When Ti2Ta4W in P-1 is calculated with r2SCAN meta-GGA, the Fermi-level DOS including spin-orbit effects is 1.13 per eV per atom and the atomisation energy per atom including spin-orbit effects is 6.69 eV atom⁻¹.